According to r²SCAN, from the Fermi surface, Sc5TiN6 (space group C2/m) has a mean free-carrier plasma frequency ω_pl of 3.95 eV.
At the r²SCAN, from the Fermi surface level, CaAl5 (space group P6/mmm) shows a mean free-carrier plasma frequency ω_pl of 6.59 eV.